Simulation summary

Pd4InGaAl4 (C2/m) | r2SCAN+rVV10 | volume: 16.6 Å³/atom
CaCdAg4S4 (C2/m) | PET-OMAD-S+D3(BJ) (machine-learned potential) | lowest q = 0 optical phonon frequency ν_opt (minus sign if imaginary): 24.14 cm-1